DFT results

compound  system  theory  remark  infrared intensity I⊥ (per cell, field perpendicular to the surface plane) [km/mol]
α-cristobalite SiO2(101) with 4.9 single silanols per nm²  band of the O-H stretch of hydrogen-bonded OH bonded to Si (the highest in wavenumber of 3 such; one mode per cell) at the reacting site after the step O-H* + Si(nPr)(OMe)3 → O-Si(OMe)3* + C3H8, 1.6 nm² cell  PBEsol  not checked against measurements; the product may have lower forms  8.2